Computed values

| compound | system | functional | remark | result |
|---|---|---|---|---|
| protonolysis reaction HfI4 + HN(CH3)2 → Hf(N(CH3)2)I3 + HI in the gas phase | - | PW6B95-D3(BJ)//ωB97X-D3(BJ) | the same calculation in ωB97M-V missed its lab check on activation energies | activation enthalpy at 298 K (from separated reactants, singlet path) 48.1 kJ/mol |
| the gas-phase abstraction Rh(EtCp)(cod) + CH3 → Rh(cyclo[C(CHCH3)CHCHCHCH])(cod) + CH4 | cod: 1,5-cyclooctadiene | r²SCAN-D4//ωB97X-D3(BJ) | the same calculation in ωB97M-V missed its lab check on activation energies | activation enthalpy at 298 K (from separated reactants, doublet path) 21.6 kJ/mol |
| the gas-phase protolysis BCl3 + CH3CH2OH → BCl2OCH2CH3 + HCl | - | PBE0-D3(BJ)//ωB97X-D3(BJ) | the same calculation in ωB97M-V missed its lab check on activation energies | activation enthalpy at 298 K (from separated reactants, singlet path) 10.6 kJ/mol |
| protonolysis reaction NbCl5 + CH3C(O)OH → Nb(CH3C(O)O)Cl4 + HCl in the gas phase | - | CCSD(T)//ωB97X-D3(BJ) | the same calculation in ωB97M-V missed its lab check on activation energies; its basis overbinds saddles with such heavy atoms, so the barrier is probably too low | activation enthalpy at 298 K (from separated reactants, singlet path) -8.8 kJ/mol |
| the gas-phase protolysis WBr2F3 + HF → WBrF4 + HBr | - | CCSD(T)//ωB97X-D3(BJ) | the same calculation in ωB97M-V missed its lab check on activation energies; the saddle lies below the separated products; strong spin-orbit coupling is left out; its basis overbinds saddles with such heavy atoms, so the barrier is probably too low | activation enthalpy at 298 K (from separated reactants, doublet path) -12.5 kJ/mol |
| bimolecular oxidative-addition reaction between IrCl(CO)3(g) and CH4(g) producing IrH(CH3)Cl(CO)3(g) | - | PW6B95-D3(BJ)//ωB97X-D3(BJ) | the same calculation in ωB97M-V missed its lab check on activation energies | activation enthalpy at 298 K (from separated reactants, singlet path) 155.7 kJ/mol |
| exchange reaction Sn(CH3)3Cl(g) + Al(CH3)3(g) → Sn(CH3)4(g) + Al(CH3)2Cl(g) | - | r²SCAN-D4//ωB97X-D3(BJ) | not checked against measurements | activation enthalpy at 298 K (from separated reactants, singlet path) 4.0 kJ/mol |
| gas-phase formation of Mo(CH3CH2O)Cl3 and HCl from MoCl4 and CH3CH2OH by protonolysis | - | ωB97M-V//ωB97X-D3(BJ) | this method missed its lab check on activation energies; the saddle lies below the separated products | activation enthalpy at 298 K (from separated reactants, triplet path) -11.0 kJ/mol |
| bimolecular oxidative-addition reaction between Mo(C6H6)(CO)2(g) and H2O(g) producing MoH(C6H6)(OH)(CO)2(g) | - | ωB97M-V//ωB97X-D3(BJ) | this method missed its lab check on activation energies | activation enthalpy at 298 K (from separated reactants, singlet path) 40.3 kJ/mol |
| gas-phase protonolysis V(N(CH3)2)4 + HCOOH → V(N(CH3)2)3(HCOO) + HN(CH3)2 | - | PBE0-D3(BJ)//ωB97X-D3(BJ) | the same calculation in ωB97M-V missed its lab check on activation energies | activation enthalpy at 298 K (from separated reactants, doublet path) -34.7 kJ/mol |
| gas-phase silylation SiH(N(CH3)2)3 + Si2H6 → CH3N(CH3)SiH(SiH3)N(CH3)CH3 + SiH3N(CH3)2 | - | PBE0-D3(BJ)//ωB97X-D3(BJ) | not checked against measurements | activation enthalpy at 298 K (from separated reactants, singlet path) 154.7 kJ/mol |
| gas-phase protolysis Pt(MeCp)(CH3)3 + HBr → Pt(CH3)3Br + MeCpH | MeCpH: 1-methylcyclopentadiene | PBE0-D3(BJ)//ωB97X-D3(BJ) | the same calculation in ωB97M-V missed its lab check on activation energies | activation enthalpy at 298 K (from separated reactants, singlet path) 56.1 kJ/mol |
| gas-phase formation of BH2Br and HBr from BHBr2 and H2 by protonolysis | - | PW6B95-D3(BJ)//ωB97X-D3(BJ) | the same calculation in ωB97M-V missed its lab check on activation energies | activation enthalpy at 298 K (from separated reactants, singlet path) 113.6 kJ/mol |
| the gas-phase protolysis ReCl5 + CH3CH(CH3)OH → Re(CH3CH(CH3)O)Cl4 + HCl | - | ωB97M-V//ωB97X-D3(BJ) | this method missed its lab check on activation energies; strong spin-orbit coupling is left out | activation enthalpy at 298 K (from separated reactants, triplet path) -9.6 kJ/mol |
| gas-phase reaction Hf(CH3CH(CH3)O)4 + SiH3NHSiH3 → Hf(CH3CH(CH3)O)3(N(SiH3)2) + CH3CH(CH3)OH | second reactant: a molecular model of an imide bridge; surface modeled: silicon nitride | PBE0-D3(BJ)//ωB97X-D3(BJ) | not checked against measurements; the saddle lies below the separated products | activation enthalpy at 298 K (from separated reactants, singlet path) -8.2 kJ/mol |
| gas-phase protolysis TiCpCl3 + N2H4 → Ti(NH2NH)Cl3 + CpH | - | PW6B95-D3(BJ)//ωB97X-D3(BJ) | the same calculation in ωB97M-V missed its lab check on activation energies | activation enthalpy at 298 K (from separated reactants, singlet path) 92.8 kJ/mol |